We ran r²SCAN+rVV10 on Cs2EuCdSb2 (Pmc21) (remark: the magnetic order is undecided) and found that its total magnetic moment per atom is 1.17 Bohr magnetons per atom.

We ran r²SCANh on NaLi2AuO2 (Pnnm) and found that its total magnetic moment per atom is 0.00 Bohr magnetons per atom.

When tetragonal Hf3GeO8 (I-42m) is calculated with HSE06, the total magnetic moment per atom is 0.00 Bohr magnetons per atom.

When orthorhombic FeNbCl8 (Cmcm) is calculated with r²SCAN+U+rVV10, the total magnetic moment per atom is 0.00 Bohr magnetons per atom.

We ran r²SCAN+rVV10 on triclinic KHCO3 (P-1) and found that its total magnetic moment per atom is 0.00 Bohr magnetons per atom.

When monoclinic KNbWO6 (Pm) is calculated with r2SCAN, the total magnetic moment per atom is 0.00 Bohr magnetons per atom.

When monoclinic Cs2GeS3 (C2/m) is calculated with r²SCAN+rVV10, the total magnetic moment per atom is 0.00 Bohr magnetons per atom.

When triclinic TbMnWO6 (P1) is calculated with r²SCAN+U (remark: 4f moments left out), the total magnetic moment per atom is 0.00 Bohr magnetons per atom.

We ran r²SCAN+D4 on N2S7O5 (P1) and found that its total magnetic moment per atom is 0.00 Bohr magnetons per atom.

When rhombohedral LaBTe3 (R32) is calculated with rev-vdW-DF2, the total magnetic moment per atom is 0.00 Bohr magnetons per atom.

We ran r²SCAN+rVV10 on orthorhombic MnFeRhCl6 (Pnn2) and found that its total magnetic moment per atom is 0.89 Bohr magnetons per atom.

We ran r2SCAN on orthorhombic Be2(CO3)F2 (Pba2) and found that its total magnetic moment per atom is 0.00 Bohr magnetons per atom.

When Fe2SbO6 (P-421m) is calculated with r2SCAN, the total magnetic moment per atom is 0.00 Bohr magnetons per atom.

When rhombohedral LiMnFeF6 (R3) is calculated with HSE06, the total magnetic moment per atom is 0.00 Bohr magnetons per atom.

We ran r²SCAN+rVV10 on monoclinic KTl4AgS3 (Cm) and found that its total magnetic moment per atom is 0.00 Bohr magnetons per atom.

We ran r2SCAN on trigonal U2O3 (P-3m1) and found that its total magnetic moment per atom is 0.00 Bohr magnetons per atom.

When BaTi2N2Se2 (Immm) is calculated with r2SCAN, the total magnetic moment per atom is 0.00 Bohr magnetons per atom.

We ran PBE on YbMg2Sb2 (P-3m1) and found that its total magnetic moment per atom is 0.00 Bohr magnetons per atom.

We ran PBE on cubic CsRbTe (F-43m) and found that its total magnetic moment per atom is 0.00 Bohr magnetons per atom.

When NbOF3 (I-4) is calculated with r²SCAN+rVV10, the total magnetic moment per atom is 0.00 Bohr magnetons per atom.

When Mn4SiTe2 (P4/nmm) is calculated with r²SCAN+rVV10, the total magnetic moment per atom is 0.00 Bohr magnetons per atom.

When double perovskite La2NiPtO6 is calculated with r²SCAN+rVV10, the total magnetic moment per atom is 0.00 Bohr magnetons per atom.

We ran r2SCAN on tetragonal ZrCuSiAs (P4/nmm) and found that its total magnetic moment per atom is 0.00 Bohr magnetons per atom.

When orthorhombic CaLa2MgAl2 (Cmmm) is calculated with r2SCAN, the total magnetic moment per atom is 0.00 Bohr magnetons per atom.

When Na2Hf3BS4 (R-3m) is calculated with r2SCAN, the total magnetic moment per atom is 0.00 Bohr magnetons per atom.

When tetragonal SrMn2P2 (I4/mmm) is calculated with r2SCAN, the total magnetic moment per atom is 0.00 Bohr magnetons per atom.

We ran r2SCAN on orthorhombic Si2N3H3F2 (Fdd2) and found that its total magnetic moment per atom is 0.00 Bohr magnetons per atom.

We ran r²SCAN+U on LiCrCl2F (Pmmm) and found that its total magnetic moment per atom is 0.00 Bohr magnetons per atom.

We ran r²SCAN+rVV10 on rhombohedral CsLaTe2 (R-3m) and found that its total magnetic moment per atom is 0.00 Bohr magnetons per atom.

We ran r2SCAN on orthorhombic NaBaFe4As4 (Cmmm) and found that its total magnetic moment per atom is 0.00 Bohr magnetons per atom.

When rhombohedral PBr4 (R-3m) is calculated with r²SCAN+D4, the total magnetic moment per atom is 0.00 Bohr magnetons per atom.

We ran r2SCAN on rhombohedral Ba2MnCrO6 (R-3m) and found that its total magnetic moment per atom is 0.10 Bohr magnetons per atom.